Simulation summary

## Al2 N8 Si3 Zn3 in #6, O replacing N (site 6 of 8), 1/16 substitution
OFR2 results
remark: doubtful: it includes the strain energy of another functional's geometry
substitution energy E_sub: -0.8 eV

## Mg1 Zr3 in #69
HSE results
calculated band-gap energy: 0.0 eV

## Al2 Co1 Ni2 in #139
MACE-MPA-0 (machine-learned potential) results
Hill shear modulus: 75.85 GPa
aggregate Young's modulus Y (VRH): 197.3 GPa
stiffness matrix element C11: 218.3 GPa
stiffness matrix element C12: 146.1 GPa
stiffness matrix element C13: 135.9 GPa
stiffness matrix element C33: 212.8 GPa

## Mg2 O5 Te1 in #15, neutral antisite Mg on the Te sublattice, 48-atom simulation cell
GGA-PBEsol results
total magnetization of the cell: 4 μ_B
largest atomic spin magnetic moment: 0.687 μ_B

## (100)-oriented As2 Mn1 Pd1 Sr1 surface in #119, 6.2 Å thick
GGA-PBEsol results
average DOS within approximately ±0.2 eV of the Fermi level: 0.625 states/eV per atom
spin polarization near the Fermi level: -28.03 %
largest atomic spin magnetic moment: 2.940 μ_B

## Mn1 Nb6 Rh1 in #200
HSE results
average DOS within approximately ±0.4 eV of the Fermi level: 0.599 states/eV per atom

## Ba1 Ca1 Sn1, (001)-oriented film, about 10 Å thick, with magnesium in place of the outermost barium
rVV10 results
work function Φ: 3.3 eV

## As1 Ni5 Te2, nanosheet
LDA results
work function Φ: 4.1 eV

## (100)-oriented Cd1 Cl2 F2 Rb2 surface in #139, 9.1 Å thick
r2SCAN+D3(BJ)-ATM results
calculated lowest direct band-gap energy E_dir: 4.544 eV

## Pt1 S6 Sn1 V1 in #8
GGA-PBEsol results
average DOS within approximately ±0.2 eV of the Fermi level: 0.465 states/eV per atom
spin polarization near the Fermi level: 80.83 %
largest atomic spin magnetic moment: 1.430 μ_B

## S3 Ti2 in #163
LDA results
average DOS within approximately ±0.4 eV of the Fermi level: 0.661 states/eV per atom

## (110)-oriented Br5 In2 K3 surface in #139, 13.0 Å thick
HSE results
surface energy γ: 0.1 J/m^2